Calculated properties

| Formula | Symmetry | Case | Method | Remark | Energy relative to the C2/m order with 50% unlike pairs [meV/atom] |
|---|---|---|---|---|---|
| monoclinic ZnMg$_{2}$O$_{3}$ | C2/m | - | PW91 | doubtful: it includes the strain energy of another functional's geometry | 4.161 |
| trigonal InSc$_{2}$N$_{3}$ | P$\bar{3}$m1 | - | DFT-HSE06 | doubtful: it includes the strain energy of another functional's geometry | -9.135 |
| monoclinic TaHf$_{2}$C$_{3}$ | C2/m | - | MACE-MPA-0 (machine-learned potential) | - | -3.959 |
| monoclinic Nb$_{4}$Ta$_{2}$C$_{3}$ | C2/m | C2/m configuration, 39% heteroatomic pairs | WC | doubtful: it includes the strain energy of another functional's geometry | 0.114 |
| monoclinic Pt$_{3}$S$_{2}$Se$_{4}$ | Cm | - | PET-OMAD-S (machine-learned potential) | doubtful: it includes the strain energy of another functional's geometry | 0.751 |
| MgZn2O3 | P-3m1 | - | MACE-MPA-0 (machine-learned potential) | - | 6.135 |
| monoclinic ordered Ta$_{0.5}$Nb$_{0.5}$Al$_{3}$ | C2 | - | DFT-PBE | doubtful: it includes the strain energy of another functional's geometry | -0.105 |